| Compound | Space group | System | Method | Remark | Result |
|---|---|---|---|---|---|
| TiNbN2 | Pmm2 | - | HSE06 | - | density of states within about 0.2 eV of the Fermi energy 0.440 states/eV per atom; average Fermi velocity 3.522 10⁵ m/s |
| Mn2Pt3 | I4/mmm | - | LDA | not the ground state; doubtful: it relaxed to a cell whose proportions differ from the given one's by over 8% | density of states within about 0.2 eV of the Fermi energy 1.397 states/eV per atom; spin polarization P close to the Fermi level 44.80 %; largest on-site spin moment 1.732 Bohr magnetons |
| Ba2Cu3Ga | Pmm2 | - | r²SCAN+SOC | - | density of states within about 0.2 eV of the Fermi energy 0.635 states/eV per atom |
| Mg3Rh2Au | Cmmm | same cell size and shape as Mg3Rh2Ni | r²SCAN | - | density of states within about 0.2 eV of the Fermi energy 0.209 states/eV per atom; ħω_p (directional average) 5.242 eV; ρ0λ averaged over transport directions 16.43 10⁻¹⁶ Ω m² |
| MnP-type PdSi | - | -2% isotropic strain within the (001) plane | LDA | - | density of states within about 0.2 eV of the Fermi energy 0.273 states/eV per atom; E_strain 8.754 meV per atom; mean in-plane stress σ∥ (positive = tensile) -4.927 GPa |
| ZrV | P4/nmm | - | HSE06 | - | density of states within about 0.2 eV of the Fermi energy 0.667 states/eV per atom; average Fermi velocity 3.845 10⁵ m/s |
| BaGeN | R-3m | - | HSE06 | - | density of states within about 0.2 eV of the Fermi energy 0.854 states/eV per atom |
| TiPtS2Te2 | P3m1 | - | rVV10 | - | density of states within about 0.2 eV of the Fermi energy 0.690 states/eV per atom; spin polarization P close to the Fermi level 40.04 %; largest on-site spin moment 0.249 Bohr magnetons |